First-principles data

reaction of [Cr(H₂O)₆]³⁺ with NH₃ in water to yield [Cr(NH₃)(H₂O)₅]³⁺ and H₂O by LC-ωPBE-D3(BJ)/SMD//B3LYP-D4 with no outer waters (remark: the same calculation in ωB97M-V/SMD missed its lab check; the method's mean absolute error on like measurements is 8.8 log units) => common logarithm of the equilibrium binding constant at 25 °C 9.1
aqueous complexation reaction [Fe(H₂O)₆]2+ + C₂H₃N₃ = [Fe(C₂H₃N₃)(H₂O)₅]2+ + H₂O, ligand, in any protonation state: 1,2,4-triazole by r2SCAN-D4/SMD//B3LYP-D4 with no outer waters (remark: the same calculation in ωB97M-V/SMD missed its lab check; the method's mean absolute error on like measurements is 8.8 log units) => common logarithm of the equilibrium binding constant at 25 °C 1.6
reaction of [Cr(NH₃)₂(H₂O)₄]³⁺ with NH₃ in water to yield [Cr(NH₃)₃(H₂O)₃]³⁺ and H₂O by LC-ωPBE-D3(BJ)/SMD//B3LYP-D4 with no outer waters (remark: the same calculation in ωB97M-V/SMD missed its lab check; the method's mean absolute error on like measurements is 8.8 log units) => common logarithm of the equilibrium binding constant at 25 °C 8.0
the aqueous equilibrium [Au(H2O)2]⁺ + C3H3N2⁻ ⇌ [Au(C3H4N2)(OH)] + H2O, ligand, in any protonation state: pyrazole by r2SCAN-D4/SMD//B3LYP-D4 with no outer waters (remark: the same calculation in ωB97M-V/SMD missed its lab check; the method's mean absolute error on like measurements is 8.8 log units) => common logarithm of the equilibrium binding constant at 25 °C 30.4
reaction of [Cr(H₂O)₆]³⁺ with C₂H₇NO in water to yield [Cr(C₂H₇NO)(H₂O)₅]³⁺ and H₂O, ligand, in any protonation state: ethanolamine by ωB97M-V/SMD//B3LYP-D4 with no outer waters (remark: this method missed its lab check; the method's mean absolute error on like measurements is 8.1 log units) => common logarithm of the equilibrium binding constant at 25 °C 10.6, ΔrG° at 25 °C -60.7 kJ/mol
complexation equilibrium [Ni(H₂O)₆]²⁺ + C₄H₅NO₄²⁻ ⇌ [Ni(C₄H₅NO₄)(H₂O)₃] + 3 H₂O in water, ligand, in any protonation state: iminodiacetate by ωB97M-V/SMD//B3LYP-D4 with no outer waters (remark: this method missed its lab check; the method's mean absolute error on like measurements is 8.1 log units) => common logarithm of the equilibrium binding constant at 25 °C 22.6, ΔrG° at 25 °C -129.0 kJ/mol
formation of [Au(C₂H₃O₂)(H₂O)] from [Au(H₂O)₂]⁺ and C₂H₃O₂⁻ in aqueous solution with loss of H₂O, ligand, in any protonation state: acetate by PBE0-D3(BJ)/SMD//B3LYP-D4 with no outer waters (remark: the same calculation in ωB97M-V/SMD missed its lab check; the method's mean absolute error on like measurements is 8.8 log units) => common logarithm of the equilibrium binding constant at 25 °C 10.4
reaction of [Ru(H₂O)₆]³⁺ with NH₂OH in water to yield [Ru(NH₂OH)(H₂O)₅]³⁺ and H₂O, ligand, in any protonation state: hydroxylamine by ωB97M-V/SMD//B3LYP-D4 with no outer waters (remark: this method missed its lab check; the method's mean absolute error on like measurements is 8.1 log units) => common logarithm of the equilibrium binding constant at 25 °C 9.9, ΔrG° at 25 °C -56.8 kJ/mol
aqueous equilibrium [Cu(NH3)2]⁺ + NH3 ⇌ [Cu(NH3)3]⁺ by DLPNO-CCSD(T)/CBS//B3LYP-D4 plus ωB97M-V/SMD solvation with no outer waters (remark: the same calculation in ωB97M-V/SMD missed its lab check; the method's mean absolute error on like measurements is 9.5 log units) => common logarithm of the equilibrium binding constant at 25 °C -2.3
the aqueous equilibrium [LaF5]²⁻ + F⁻ ⇌ [LaF6]³⁻ by r2SCAN-D4/SMD//B3LYP-D4 with no outer waters (remark: the same calculation in ωB97M-V/SMD missed its lab check; the method's mean absolute error on like measurements is 8.8 log units) => common logarithm of the equilibrium binding constant at 25 °C 5.5
aqueous-phase complex formation equilibrium [Ru(H₂O)₆]³⁺ + C₂H₃N₄⁻ ⇄ [Ru(C₂H₄N₄)(OH)(H₂O)₄]²⁺ + H₂O, ligand, in any protonation state: 3-amino-1,2,4-triazole by ωB97M-V/SMD//B3LYP-D4 with no outer waters (remark: this method missed its lab check; the method's mean absolute error on like measurements is 8.1 log units) => common logarithm of the equilibrium binding constant at 25 °C 31.9, ΔrG° at 25 °C -181.9 kJ/mol
the aqueous equilibrium [Au(CH4N2S)(H2O)]⁺ + CH4N2S ⇌ [Au(CH4N2S)2]⁺ + H2O, ligand, in any protonation state: thiourea by LC-ωPBE-D3(BJ)/SMD//B3LYP-D4 with no outer waters (remark: the same calculation in ωB97M-V/SMD missed its lab check; the method's mean absolute error on like measurements is 8.8 log units) => common logarithm of the equilibrium binding constant at 25 °C 14.5
[Cu(C₂H₃N₃)(OH)](aq) + C₂H₂N₃⁻(aq) ⇌ [Cu(C₂H₂N₃)₂]⁻(aq) + H₂O, ligand, in any protonation state: 1,2,4-triazole by ωB97M-V/SMD//B3LYP-D4 with 12 explicit outer waters plus a DLPNO-CCSD(T) correction found without them (remark: the same calculation in ωB97M-V/SMD missed its lab check; the method's mean absolute error on like measurements is 2.3 log units) => common logarithm of the equilibrium binding constant at 25 °C 10.1
the aqueous equilibrium [Cu(H2O)4]⁺ + C4H5NO4²⁻ ⇌ [Cu(C4H5NO4)(H2O)]⁻ + 3 H2O, ligand, in any protonation state: L-aspartate by r2SCAN-D4/SMD//B3LYP-D4 with 12 explicit outer waters (remark: the same calculation in ωB97M-V/SMD missed its lab check; the method's mean absolute error on like measurements is 1.9 log units) => common logarithm of the equilibrium binding constant at 25 °C 11.9
the aqueous equilibrium [Ni(H2O)6]²⁺ + C5H10NO2S⁻ ⇌ [Ni(C5H10NO2S)(H2O)3]⁺ + 3 H2O, ligand, in any protonation state: L-methioninate by PBE0-D3(BJ)/SMD//B3LYP-D4 with 12 explicit outer waters (remark: the same calculation in ωB97M-V/SMD missed its lab check; the method's mean absolute error on like measurements is 2.2 log units) => common logarithm of the equilibrium binding constant at 25 °C 12.5
the aqueous equilibrium [Au(H2O)4]³⁺ + NH3 ⇌ [Au(NH3)(H2O)3]³⁺ + H2O by PBE0-D3(BJ)/SMD//B3LYP-D4 with no outer waters (remark: the same calculation in ωB97M-V/SMD missed its lab check; the method's mean absolute error on like measurements is 8.8 log units) => common logarithm of the equilibrium binding constant at 25 °C 23.6